DFT results

We ran r²SCAN+U on tetragonal NaLaVO4 (space group P4/nmm) and found that its calculated minimum direct band gap is 1.60 eV. When triclinic AgCdSi3As5 (space group P1) is calculated with HSE06, the calculated minimum direct band gap is 1.14 eV. When monoclinic PtBr2 (space group P2_1/c) is calculated with HSE06, the calculated minimum direct band gap is 2.23 eV. We ran HSE06 on trigonal Bi2O3 (space group P-3m1) and found that its calculated minimum direct band gap is 2.41 eV. In experiments on Bi2O3 (β, tetragonal, P-421c), the band gap is 2.58 eV. When AlOF (space group Pnma) is calculated with HSE06, the calculated minimum direct band gap is 6.05 eV, the crystal density is 3.35 g/cm^3 and the energy relative to the most stable decomposition products is 261 meV per atom. When monoclinic Y2MgSiO6 (space group P2_1/c) is calculated with HSE06, the calculated minimum direct band gap is 7.50 eV. When monoclinic NaMo2O4 (space group P2_1/m) is calculated with r²SCAN+rVV10, the calculated minimum direct band gap is 0.40 eV. When orthorhombic CsSnAs (space group Pnma) is calculated with r²SCAN+rVV10, the calculated minimum direct band gap is 0.53 eV. When tetragonal RbAuO (space group I4/mmm) is calculated with HSE06, the calculated minimum direct band gap is 2.80 eV. When tetragonal La2PdSe4 (space group I4/mmm) is calculated with r²SCAN+rVV10, the calculated minimum direct band gap is 0.59 eV. We ran HSE06 on trigonal CaCu2S2 (space group P-3m1) and found that its calculated minimum direct band gap is 2.38 eV, its crystal density is 4.39 g/cm^3 and its energy relative to the most stable decomposition products is -7 meV per atom. When orthorhombic IrO(OH) (space group Pmn2_1) is calculated with r²SCAN+U, the calculated minimum direct band gap is 2.07 eV.